compound	system	theory	remark	result
α-cristobalite SiO2(101) with 4.9 single silanols per nm²	etch step (*O)SiF2(CH3) + HF(g) → *OH + SiF3(CH3)(g) (HF breaking the last Si-O back bond), 1.63 nm² cell	HSE06-D3(BJ)//r2SCAN+rVV10 with a ωB97M-V cluster correction	r2SCAN+rVV10 missed its lab check on barriers	activation energy from the adsorbed state 1.28 eV; relative TS energy (separated reactants = 0) 0.73 eV; reverse barrier from the adsorbed products 1.07 eV
bare β-Si3N4(0001)	reaction ZrCl4 → ZrCl3* + Cl* (dissociative adsorption), lateral cell size 1.50 nm²	r2SCAN+rVV10	this method missed its lab check on barriers; a higher saddle may lie on the way; other bonds change too	activation energy from the adsorbed state 2.20 eV; relative energy of the TS (separated reactants = 0) -3.76 eV; reverse activation barrier Ea,r 2.20 eV
chlorine-terminated Ge(001)-2×1 surface	reaction Ge2H6(g) + Cl* → GeH3* + GeH3Cl(g) (exchange with a surface group; the two bonds swap partners) at a surface Ge atom, lateral cell area of 2.56 nm²	rev-vdW-DF2//r2SCAN+rVV10	not checked against measurements; a higher saddle may lie on the way; the saddle covers only a later part of the step	activation energy from the adsorbed state 1.78 eV; saddle-point energy relative to the separated reactants 1.55 eV; overall barrier height, largest energy difference between any state and a later, higher one, counting desorption 1.78 eV
clean α-Al₂O₃(11̄02) surface	etch step CH2F2(g) → CH2F (on 1 Al and 1 O) + F (on 1 Al) (CH2F2 breaking its C-F bond), 1.22 nm² slab model	rev-vdW-DF2//r2SCAN+rVV10	not checked against measurements	activation energy from the adsorbed state 1.34 eV; relative TS energy (separated reactants = 0) 0.56 eV; backward barrier 2.38 eV
Si(100)-(2×1), with one Cl on each dimer atom	etch step (*Si)2(*SiCl)SiCl + Cl(g) → (*Si)(*SiCl)SiCl2 + *Si• (Cl• breaking the Si-Si back bond; biaxially strained by +2%), 1.23 nm² cell	HSE06-D3(BJ)//r2SCAN+rVV10 with a CCSD(T) cluster correction	this method missed its lab check on barriers; a barrierless path may exist; semilocal DFT tends to lower or remove radicals' barriers; the saddle may be that of another motion	activation energy from the adsorbed state 0.07 eV; barrier height for the reverse reaction 1.33 eV
clean Rh(111)	reaction RuO4 → RuO3* + O* (dissociative adsorption), lateral cell area of 0.99 nm²	RPBE//r2SCAN+rVV10	r2SCAN+rVV10 missed its lab check on barriers; a barrierless path may exist; its electronic state is in doubt; r2SCAN+rVV10's magnetism here may be an artefact	activation energy from the adsorbed state 0.74 eV; saddle-point energy relative to the separated reactants -0.90 eV; reverse activation barrier Ea(rev) 0.89 eV